Simulation summary

rSCAN gives Sn_Si in Si4GeC3 [P-43m] (1-in-16 replacement) (remark: doubtful: it includes the strain energy of another functional's geometry) a substitution energy of 1.57 eV. optB88-vdW predicts that Cs2CoNiCl6 [P-3m1] has a mean electron mass of 6.83 m_e. DFT-PBEsol gives Ag12In2GaSn [I4/mmm] a theoretical band gap of 0.00 eV. DFT-PBEsol gives Nb_Ti in delta-titanium hydride [Fm-3m] (1-in-8 replacement) (remark: doubtful: the average over energy may be far from the value at the Fermi level itself, and can even change the other way) a density of states within about 0.4 eV of the Fermi level of 0.465 states/eV per atom. DFT-PBE gives Cr_Fe in FePd4 [R-3m] (dopant: Cr, 25%) (remark: doubtful) a change in volume per atom of 0.227 %. PET-OMat-S (machine-learned potential) gives V_Ga⁰ in ordered Ga0.5Al0.5N [P3m1] (36-atom cell, chemical potentials of the pure elements) a defect formation energy of 7.35 eV. DFT-PBEsol predicts that the (010) surface of orthorhombic BaCl2 [Pnma] (7.0 Å film) has an electron affinity of 1.90 eV. DFT (LDA) gives the (0001) surface of hcp Cd [P63/mmc] (15.9 Å film) (remark: doubtful: the k-mesh, or the interpolation on it, may be too coarse) a density of states within about 0.2 eV of the Fermi level of 0.170 states/eV per atom.